| Crystal | Space group | Case | lab value | Theory | Remark | Result |
|---|---|---|---|---|---|---|
| the reaction AlH2(Me-amd)* → AlH2* + Me-amd* on Ir(111) | - | Me-amd: N,N'-dimethylacetamidinate | - | RPBE//rev-vdW-DF2 | a bond is so stretched that an adsorbate may be little more than its pieces | energy barrier for the surface reaction from the adsorbed initial state 1.53 eV |
| β-trisilicon tetranitride | #176 | antisite silicon on the nitrogen sublattice, nitrogen site having 3 silicon neighbours, mean distance 1.73 Å, excess of spin-up over spin-down worth 1 μB at charge 0 and 0 μB at charge -1, charge -1 relaxed to a metastable form | - | DD-r2SCAN | one charge is never the lowest (negative U); such values missed their lab check | emission linewidth at 0 K for electron capture by the 0 charge state 0.60 eV; full width at half maximum of the emission band at 0 K for hole capture at charge -1 0.59 eV |
| fluorinated α-Al2O3(0001), with 10.2 F per nm² | - | reaction Al(HCOO)3* → Al vacancy + Al(HCOO)3(g) at a top Al atom (originally bonded to 3 F and 3 O), in a rebuilt form of the surface, 1.37 nm² cell | - | rev-vdW-DF2//r2SCAN+rVV10 | not checked against measurements; the starting site has a lower form; the surface has many rebuilt forms, and lower ones may exist | energy required for desorption of the etch product 4.88 eV |
| a-InGaO (In:Ga = 1:5) | - | Ga atom (neighbours O at 1.88, 1.90, 1.97, 1.98 and 2.04 Å; nearest metal Ga at 2.89 Å; 2.86 Å from the defect) at interstitial H (charge 0; as H on metal; nearest metals Ga at 2.2 Å, Ga at 2.9 Å, In at 3.1 Å, Ga at 3.3 Å and Ga at 3.3 Å) | - | HSE06 on r2SCAN geometries | a learned potential made the glass; the structure isn't a minimum in HSE06; this method's Ga and In couplings were 30 to 70% too small in two measured radicals; the isotropic part lacks core polarization; this form is never the stable one in HSE06 | a_iso for ⁶⁹Ga -12.2 MHz; smallest-magnitude principal value of the ⁶⁹Ga hyperfine tensor -11.4 MHz; intermediate-magnitude principal value of the ⁶⁹Ga hyperfine tensor -12.5 MHz; gallium-69 principal hyperfine parameter A of largest magnitude -12.6 MHz |
| pair of neutral Rh and Te atoms in vacuum | - | ΔE = E_pair − ΣE_atom, lowest electronic state identified | - | scalar-relativistic MP2 | not checked against measurements | E_int at R = 1.8 Å 2.413 eV; E_int at R = 2 Å -1.749 eV; E_int at R = 2.2 Å -3.091 eV |
| WOF₄ on the (110) surface of tungsten | - | - | - | r2SCAN+rVV10//rev-vdW-DF2 | the same calculation in rev-vdW-DF2 missed its lab check on binding energies | ΔG_ads (harmonic approximation, 200 °C, 10 Pa) -2.05 eV; ΔG_ads (harmonic approximation, 300 °C, 10 Pa) -1.77 eV; ΔG_ads (harmonic approximation, 400 °C, 10 Pa) -1.50 eV |
| SiH₂I₂/monoclinic ZrO₂(1̄11) adsorption system, bare surface | - | intact molecule, surface coverage 0.75 nm^-2 | - | ωB97M-V//r2SCAN+rVV10 | not checked against measurements; partly dissociated, with a bond stretched by over 18%; at best metastable, as a reacted form is lower in r2SCAN+rVV10 | adsorption energy, negative when adsorption is favourable -2.12 eV |
| low-density a-InGaZnO₄ (ρ = 4.75 g/cm³) | - | O atom (of a hydroxyl; neighbours Ga at 1.89 Å (which has 4 O), Zn at 2.02 Å (4 O); H at 0.966 Å; 0.97 Å from the defect) at an O vacancy holding two H (charge +2; as one H on metal and a hydroxyl; the missing O was bonded to 2 In and 1 Zn; nearest metals In at 2.0 Å, Zn at 2.5 Å, Zn at 2.8 Å, Zn at 3.7 Å and Ga at 4.0 Å) | - | LAK ΔSCF on r2SCAN geometries | a learned potential made the glass; includes a lasting rearrangement of the glass; without the cell's charged background, about 0.2 eV higher per unit of positive charge | O 1s BE shift vs. mean O BE of the defect-free film 2.05 eV |
| cubic metallic rhodium | #225 | (221) facet, miscut from (111), without reconstruction | Rh (Fm-3m): work function 4.98 eV (thermionic emission) | LDA on rescaled PBEsol geometries | not checked against measurements | vacuum work function 5.20 eV |
| aqueous species Zn(CH₄N₂O)(H₂O)₅²⁺ | - | octahedral, singlet, ligand bound by 1 carbonyl O; ligand, in any protonation state: urea | - | B3LYP-D4/C-PCM with no outer waters | - | internuclear distance between the most positively charged H and the O bonded to it 0.972 Å; ZPE 488.5 kJ/mol; coordination number of Zn 6 |
| the gas-phase ion-pair formation e⁻ + Rh(MeCp)(CO) → Rh(CO)⁺ + MeCp⁻ + e⁻ | - | - | - | PBE0-D3(BJ)//ωB97X-D3(BJ) | not checked against measurements; a ground state's spin is unsure | thermochemical threshold at 0 K 9.15 eV |
| aluminium nitride | - | migration of the hydrogen interstitial, path: the lowest for long-range travel within one plane, charge +1 | - | r2SCAN meta-GGA | a rival form or path lies close; not checked against measurements | energy barrier to migration with the cell volume changed hydrostatically by -1.5% 0.801 eV; energy barrier to migration with the cell volume changed hydrostatically by +1.5% 0.949 eV; Em at -2% biaxial (001) in-plane strain 0.634 eV; Em at +2% biaxial (001) in-plane strain 1.084 eV; migration energy at -1% strain under uniaxial stress along [100], most favorable orientation 0.768 eV; migration energy at +1% strain under uniaxial stress along [100], most favorable orientation 0.883 eV |
| baddeleyite-type hafnium dioxide | - | tantalum substitutional on hafnium, defects of charge +1 at 1×10²⁰ cm⁻³, no scattering by free electrons or holes, mean over crystal directions | - | PBEsol (partly with r2SCAN force constants) + T-matrix and Boltzmann transport | the same calculation in r2SCAN missed its lab check on dopants that give free carriers; the change in the bonds probably reaches beyond the atoms calculated; the host's anharmonic force constants fit less well than usual | lattice thermal conductivity at room temperature with defect scattering from the mass difference only 13.1 W m⁻¹ K⁻¹ |
| stack of two identically oriented WSe₂ monolayers with an interlayer registry halfway between AbA BcB and AbA CaC | - | with +4% biaxial strain applied, stacking notation starts at the bottom, capitals mark anions | - | optB86b-vdW | not checked against measurements; sensitive to the choice of valence shells | energy relative to AbA BcB stacking 18.80 meV per unit cell; interlayer separation measured between the facing planes of atoms 3.254 Å |
| Ge-substituted wurtzite Al₀.₇₅Sc₀.₂₅N (cation-site fraction 6.25%) with compensating cation vacancies (cation-site fraction 2.08%) | - | zero stress, single Al₃₂Sc₁₂Ge₃N₄₈ SQS, monodomain state | - | r2SCAN+rVV10 | this method missed its lab check | d33 piezoelectric coefficient 13.4 pm/V; d31 piezoelectric coefficient -4.6 pm/V; d15 piezoelectric coefficient -2.9 pm/V; d33,f with in-plane substrate clamping, along c 8.92 pm/V |
| bare Ru(0001) surface | - | reaction HfCp(NMe2)3 → C11H22HfN3* + H* (by C-H scission; HfCp(NMe2)3 = (cyclopentadienyl)tris(dimethylamido)hafnium) at a full inhibitor layer of (dimethylamino)trimethylsilane (bound by SiMe3(NMe2) → SiC5H14N* + ½ H2; 1.9 per nm²), A = 1.57 nm², P = 10 Pa | - | transition-state theory on r2SCAN+rVV10 | not checked against measurements; an unconfirmed saddle; the inhibitors move aside, over an unknown barrier; with estimated vibrations | Arrhenius activation energy of the reaction from the adsorbed state at 250 °C 0.41 eV; base-10 logarithm of the Arrhenius A factor for reaction from the adsorbed precursor state in s⁻¹ at 250 °C 8.4; log10[k(250 °C)/s⁻¹] for the adsorbed precursor state reacting 4.4; log10 of the reverse rate constant in s⁻¹ at 250 °C 1.3; log10 of the reaction probability per impingement at T = 250 °C -13.4 |
| an isolated pair of neutral P and Fe atoms | - | lowest electronic state found, spin-unrestricted | - | scalar-relativistic r2SCAN | - | Nα − Nβ at R = 1.1 Å 1; Nα − Nβ at R = 1.2 Å 3; Nα − Nβ at R = 1.3 Å 1; Nα − Nβ at R = 1.4 Å 1; Nα − Nβ at R = 1.5 Å 1; Nα − Nβ at R = 1.6 Å 1 |
| gaseous RhF5 | - | name: rhodium pentafluoride | - | ωB97M-V//ωB97X-D3(BJ) | - | spin multiplicity of the lowest electronic state 3 |
| zinc-blende boron monophosphide | #216 | tungsten substitutional on boron, q = -1 | - | r2SCAN meta-GGA | - | W–P distance to the 4 nearest P neighbors 2.22 Å; W–P bond-stretching force constant (4 nearest P neighbours) 20.3 eV/Å² |
| GaAs(110), with one OH on each top Ga and one H on each top As | - | etch step *Ga + *OH + HF(g) + HF(g) → *Ga-F + HF(g) + H2O(g) (HF turning OH into H2O, with a second HF as the proton's relay), 1.35 nm² cell | - | r2SCAN+rVV10 | the surface is metastable, as it has a lower form | Bader charge of the reacting Ga atom at the transition state 1.11 e; Bader charge of the reacting O atom at the transition state -1.30 e |
| non-crystalline In–Ga–Zn oxide with [In]:[Ga]:[Zn] = 1:2:1 | - | O atom (bonded to 1 In, 1 Ga and 1 Zn; 2.89 Å from the defect) at an O vacancy holding one H (charge -1; as H on metal; the missing O was bonded to 1 In, 2 Ga and 1 Zn; nearest metals Ga at 1.6 Å, In at 1.8 Å, Ga at 2.1 Å, Zn at 2.6 Å and Zn at 3.6 Å) | - | r2SCAN meta-GGA | not checked against measurements; a learned potential made the glass; metals trap two of the electrons, and in HSE06 such forms are almost never as stable as charge +1; without the cell's charged background, about 0.2 eV higher per unit of positive charge; with the core hole its sign may differ | initial-state O 1s core-level shift (CLS) from the mean O binding energy in the defect-free film -0.48 eV; initial-state ΔBE(O 1s) vs. the same atom without the defect -0.43 eV |
| CF₂-adsorbed slab of hydroxylated β-Ga₂O₃(010) with 5.8 terminal OH and 5.8 bridging OH per nm² | - | intact molecule, surface coverage 0.73 nm^-2 | - | RPBE-D3//r2SCAN+rVV10 | not checked against measurements; at best metastable, as a reacted form is lower in r2SCAN+rVV10; a bond of the surface opens | adsorption energy, negative when adsorption is favourable -1.36 eV |
| Ga-doped 3C-SiC (F-43m, 7.6×10²⁰ cm⁻³, 1.56% of Si sites substituted) | - | regularly spaced neutral dopants, constrained to the pristine r2SCAN cell, no SO coupling | - | TASK on r2SCAN geometries | not checked against measurements | rigid-band EV − EF of the undoped host at the same hole density 0.100 eV; rigid-band density of states at the Fermi level of the undoped host at the same hole concentration 1e+22 per eV per cm³ |
| F/Si(100)-(2×1) with F-Si-Si-F dimers | - | etch step F2(g) → F (on a further Si and a further Si) + F (on the site's neighbour Si), with the surface's Si-Si parted (the first reaction of F2 near the C-Si back bond of (*Si)2(*SiF)CF; C in place of the reacting Si atom), simulation cell of 1.18 nm² | - | r2SCAN+rVV10 | its k-points omit Γ, so the gap may be too wide | highest occupied level of the slab relative to the vacuum level before reaction -6.78 eV; pre-reaction lowest unoccupied energy level of the slab with respect to vacuum -5.40 eV |
| gas-phase dissociation ZnH(OiPr)⁺ → ZnH⁺ + OiPr | - | - | - | ωB97M-V//ωB97X-D3(BJ) | not checked against measurements | reaction energy for dissociation at 0 K 2.59 eV |
| CH₂CH on the Si-terminated (021) facet of TiSi₂ in the C49 structure (axis convention a < c < b) | - | - | - | r2SCAN+rVV10//rev-vdW-DF2 | the same calculation in rev-vdW-DF2 missed its lab check | formation energy w.r.t. CH₄(g) + H₂(g) 1.70 eV |
| dried a-SiO₂ with strained, exposed Si atoms and 1.4 free OH groups per nm² | - | Si atom (bonded to 3 C and N) of intact adsorbed SiMe3(NEt2), θ = 0.69 nm⁻² | - | HSE06 ΔSCF on r2SCAN+rVV10 geometries | its lab check passed, but had no case like this; one small patch, and a learned potential made the glass; the surface is metastable, as it has a lower form | EB(Si 2p3/2) (adsorbate-free surface E_vac = 0, calibrated to one experimental line) 107.26 eV; ΔEB(Si 2p3/2) relative to the substrate line -1.59 eV |
| reaction Hf(CH3NCH2)(N(CH3)2)* → Hf(N(CH3)2)* + CH3NCH2* on Si-terminated HfSi(210) (axes b < c < a) | - | - | - | harmonic transition-state theory on RPBE//rev-vdW-DF2 | - | log10 of the rate constant of the forward reaction in s⁻¹ at 200 °C -3.0; log10 of the rate constant of the forward reaction in s⁻¹ at 300 °C -0.3; log10 of the rate constant of the forward reaction in s⁻¹ at 400 °C 1.7; log10 of the backward rate constant in site⁻¹ s⁻¹ at 300 °C and unit coverages 13.1 |
| dissociation of adsorbed CHCHCHCHCC into adsorbed CCHCHCHCC and H on Cu(111) | - | - | - | harmonic transition-state theory on RPBE//rev-vdW-DF2 | - | log10 of the rate constant of the forward reaction in s⁻¹ at 200 °C 6.0; log10 of the rate constant of the forward reaction in s⁻¹ at 300 °C 7.2; log10 of the rate constant of the forward reaction in s⁻¹ at 400 °C 8.1; log10 of the backward rate constant in site⁻¹ s⁻¹ at 300 °C and unit coverages 7.4 |
| α-quartz germanium oxide | #152 | vacancy on the oxygen sublattice, charge +1, spin 1/2, about C1 symmetry, nucleus: Ge with 4 O at 1.70 to 1.92 Å, part of the defect, 4.39 Å from the atom with the most spin | - | r2SCAN on HSE06 geometries | this charge is never the stable one; the isotropic part lacks core polarization | ⁷³Ge Fermi contact hyperfine interaction -0.26 MHz; uniaxial part (A∥ − A_iso)/2 of the Ge-73 hyperfine tensor -0.04 MHz |
| one-electron reduction of [CoF₂(H₂O)₄]⁺ to [CoF₂(H₂O)₄] in aqueous solution | - | - | - | r2SCAN-D4/SMD//B3LYP-D4 with no outer waters and a literature proton hydration energy | the same calculation in ωB97M-V/SMD missed its lab check; the method's mean absolute error on like measurements is 0.26 V | standard reduction potential vs. SHE 1.00 V |
| orthorhombic zirconium disilicide | #63 | randomly located zirconium vacancy defects (V_Zr), defect-to-lattice-site ratio 5.9:100, corresponding to 18% of the zirconium positions | - | GGA-PBEsol | - | density 4.63 g/cc; volume change relative to the perfect crystal with the same number of lattice sites (uncertainty at least 0.5 percentage points) -3.7 % |